Simulation summary

Formula; Symmetry; Case; Method; Remark; Result
ZnCdSe2; P3m1, #156; 3/3 SL; Stillinger-Weber (force field); -; "isotropic shear modulus μ (Hill approximation) 29.97 GPa; Hill-averaged Young's modulus 77.12 GPa; VRH Poisson's ratio 0.287; aggregate compressional wave velocity V_P 4.246 km/s; transverse acoustic velocity v_T in polycrystalline form 2.322 km/s; Debye characteristic temperature from elastic data 263.4 K"
BaSrCd2Bi2H2; P4mm; 1 + 1 superlattice; PET-OMAD-S (machine-learned potential); -; "isotropic shear modulus μ (Hill approximation) 19.93 GPa; Hill-averaged Young's modulus 50.26 GPa; highest Γ-point phonon frequency of the simulation cell 717.2 cm-1; VRH Poisson's ratio 0.261; aggregate compressional wave velocity V_P 2.857 km/s; transverse acoustic velocity v_T in polycrystalline form 1.625 km/s"
TaWRh4Ni2; Amm2, #38; 3/3 SL; r2SCAN; -; average distance from W to its 12 nearest neighbors 2.666 Å
TiWRu6Al4; Pmmm, #47; 1/1 SL; LAK; -; theoretical bandgap energy 0.00 eV
CoPd2InSb; P-6m2, #187; -; r2SCAN; doubtful: it includes the strain energy of another functional's geometry; formation energy -0.24 eV per atom
WAs; Pnma; -; r2SCAN; -; V/N 16.3 Å³/atom
YLuNb2O8; C2, #5; 1/1 SL; MGGAC; -; hole effective mass m_h* harmonically averaged over directions 1.795 mₑ
Ti2CrCo; P4/mmm, #123; -; PBEsol; -; "lattice constant a 2.953 Å; c 5.940 Å; ρ 6.625 g/cm³; average distance from each atom to its closest neighbor 2.561 Å; average distance from Cr to its 8 nearest neighbors 2.559 Å"
FeRuN4; P2/m, #10; 1/1 SL; LDA; -; V/N 7.9 Å³/atom
L10 TaIr; -; -; PET-OMat-S (machine-learned potential); -; bulk modulus B_0 261 GPa
GaAlSeS; -; 2D sheet, two monolayers in the same orientation, selenium above selenium; HISS; doubtful; ionization energy 5.72 eV
La4MgAgPb2; P4/mmm, #123; 1/1 SL; HSE06; -; formation energy -0.52 eV per atom